{"formula": "Sc2In4Te5S3", "sg": "Pm", "xc": "rev-vdW-DF2", "remark": "doubtful: the cell and its end members may not have kept one structure", "energy of mixing from ScIn2Te4 and ScIn2S4 in the R-3m structure [meV/atom]": 14.30}